First-principles data

ScGaB2O6 (space group R-3) / DFT-PBEsol / volume 9 Å³ per atom
Ti4InCN2 (space group P-6m2) / GFN1-xTB (tight binding) / shear modulus (Hill average) 136.7 GPa / Young's modulus (Hill average) 345.7 GPa / elastic constant C11 423.7 GPa / elastic constant C12 151.1 GPa / elastic constant C13 138.8 GPa / elastic constant C33 497.8 GPa
triclinic C14H12O8S4 (space group No. 2), +2% biaxial strain in the (001) plane, other dimensions held / r²SCAN+D3(BJ) (remark: doubtful) / electron effective mass 3.27 electron masses
orthorhombic Ba3MoN3 (space group No. 63) / DFT-HSE06 / computed band gap 0.0 eV
Cd5Se4Te (space group I4/mmm) / DFT-r2SCAN / density 6.924 g/cm³ / mean distance to the nearest neighbour 2.814 Å / lattice constant a 4.084 Å / lattice constant c 28.92 Å / mean distance from the Cd site to its 6 nearest neighbours 2.890 Å
rhombohedral Sc3Y2Ga2N7 (space group No. 160) / MACE-MPA-0 (machine-learned potential) / bulk modulus 175 GPa
orthorhombic FePtPdNi (space group No. 25) / EAM (force field) / volume 13 Å³ per atom
RhAgPtAl5 (space group P3m1) / MS-PBEl / formation energy -0.6 eV per atom
MnCoLiAu6 (space group Cm) / SevenNet-0 (machine-learned potential) / bulk modulus 119 GPa
monoclinic HgZn4S2Te3 (space group No. 8), -0.75% biaxial strain in the (001) plane / CHGNet 0.3.0+D3(BJ) (machine-learned potential) / energy relative to the unstrained cell 0.190 meV/atom / mean in-plane stress, positive in tension -0.165 GPa
trigonal Sr3Al3Ge2TaO14 (space group No. 150) / r²SCAN-L (remark: doubtful) / hole mass (harmonic mean over directions) 3.111 m_e
monoclinic Y2Sc2InN5 (space group No. 5) / DFT-r2SCAN / formation energy -1.6 eV per atom
delafossite CuInO2, +4.5% shear strain between [1-100] and [11-20] / DFT-HSE06 (remark: doubtful: the k-points may have missed a band edge, or a crossing of bands) / computed band gap 1.7 eV
monoclinic YSc2Al2N5 (space group No. 12), -1% biaxial strain in the (001) plane / DFT-PBEsol / hole mass (harmonic mean over directions) 0.457 m_e / energy relative to the unstrained cell 3.425 meV/atom / mean in-plane stress, positive in tension -4.986 GPa
tetragonal CsBe4As3 (space group No. 123), +3% uniaxial strain along [001], other dimensions held / mBEEF (remark: doubtful) / electron effective mass 0.40 electron masses
monoclinic ZrSeTe (space group No. 11) / rev-vdW-DF2 / volume 28 Å³ per atom
FrAg2CuTe2 (space group C2/m), on the lattice of FrAg2CuSe2 / DFT-HSE06 / computed smallest direct gap 2.789 eV / shear modulus (Hill average) 7.47 GPa / Young's modulus (Hill average) 19.59 GPa / Poisson's ratio (Hill average) 0.311 / longitudinal speed of sound in a polycrystal 2.144 km/s / transverse speed of sound in a polycrystal 1.123 km/s
A-La2O3, +3.6% shear strain between [0001] and [1-100] / DFT-HSE06 / computed smallest direct gap 5.430 eV / energy relative to the unstrained cell 4.307 meV/atom / shear stress 2.340 GPa; vs experimental value: La2O3 (C-form, Ia-3): optical gap 5.6 eV (film, onset of strong absorption, UV absorption edge)
trigonal Mo2Ru7Co (space group No. 156) / DFT-PBEsol / formation energy 0.1 eV per atom
Ca2Ir3Si (space group R-3m) / WC (remark: doubtful: it includes the strain energy of another functional's geometry) / formation energy -0.6 eV per atom
hexagonal Cs6AgAuSe2 (space group No. 187) / TM / volume 53 Å³ per atom
B6P3AsSb2 (space group P3m1) / DFT-HSE06 (remark: doubtful: it includes the strain energy of another functional's geometry) / formation energy 0.0 eV per atom
orthorhombic RuAl2 (space group No. 63) / PET-OMat-S (machine-learned potential) / shear modulus (Hill average) 86.08 GPa / Young's modulus (Hill average) 219.2 GPa / energy relative to the Fddd structure 37.30 meV/atom / Poisson's ratio (Hill average) 0.274 / longitudinal speed of sound in a polycrystal 6.718 km/s / transverse speed of sound in a polycrystal 3.751 km/s
BaMn2Ge2 (space group I4/mmm), no spin / DFT-r2SCAN / volume 20 Å³ per atom
cubic Xe (space group No. 229) / HSE06+D3 / density 2.994 g/cm³ / mean distance to the nearest neighbour 4.556 Å / lattice constant a 5.261 Å / shortest distance from Xe to another atom 4.556 Å; vs experimental value: Xe (fcc, Fm-3m): density 3.78 g/cm³
Ba2RhPdSn4 (space group Amm2), -1.5% biaxial strain in the (100) plane / DFT-r2SCAN / energy relative to the unstrained cell 2.878 meV/atom / mean in-plane stress, positive in tension -1.143 GPa
cubic Mo4Cr3WMn4Mg4 (space group No. 215) / DFT-r2SCAN (remark: doubtful) / magnetic moment 1.1 μB per atom
cubic K2LiGaF6 (space group No. 225), at 7.5 GPa / DFT-HSE06 (remark: doubtful) / hole mass (harmonic mean over directions) 2.365 m_e
trigonal NiAgCu2In2 (space group No. 156) / DFT-HSE06 / computed band gap 0.0 eV
monoclinic BaFeCoP2 (space group No. 5) / DFT-PBEsol / volume 17 Å³ per atom
trigonal TiSnTaSe6 (space group No. 156) / rVV10 / volume 24 Å³ per atom
rhombohedral BaAl2HfO6 (space group No. 155) / MACE-MPA-0 (machine-learned potential) / formation energy -3.0 eV per atom